With B2GP-PLYP-D3(BJ)//ωB97X-D3(BJ), we obtain for the gas-phase dissociation NbF4(OtBu) → NbF3(OtBu) + F (remark: not checked against measurements) a bond dissociation energy at 0 K of 5.46 eV. With HSE06, we obtain for a ruthenium dopant on an indium site in ZB InP (net spin 1 μB at charge 0 and 2 μB at charge -1) (remark: such values missed their lab check) an emission width at 0 K (hole capture at charge -1) of 0.14 eV. With r²SCAN+rVV10 + spin-orbit coupling, we obtain for a single-atom Cl adsorbate on free-standing puckered GeSe monolayer (remark: one charge is never the lowest in HSE06 (negative U); such values missed their lab check) a transition level above valence band (+1/0) of 0.37 eV, a transition level below conduction band (+1/0) of 1.19 eV, a transition level relative to the vacuum level (+1/0) of -4.60 eV, a transition level above valence band (0/-1) of 0.50 eV, a transition level below conduction band (0/-1) of 1.07 eV and a transition level relative to the vacuum level (0/-1) of -4.47 eV. With r2SCAN, we obtain for an In atom (bonded to 6 O at 2.13 to 2.29 Å) in amorphous indium-zinc oxide (1:1 In:Zn) (defect-free, quenched sample 5) (remark: such values missed their lab check, which had only other elements; a learned potential made the glass; the sign means little, as η is near 1) a quadrupole coupling C_Q of ¹¹⁵In of 172 MHz and a field-gradient asymmetry η of 0.96.